DFT results

[r²SCAN] AsCuO₄Tl₂ (No. 4): static dielectric constant ε0 = 14.9
[r²SCAN] rosiaite-type calcium metaantimonate: static dielectric constant ε0 = 8.9